tetragonal Mo3Cr2 (space group P4/mmm) was studied in SCAN (remark: doubtful: it includes the strain energy of another functional's geometry), where its energy of formation equals 0.07 eV/atom.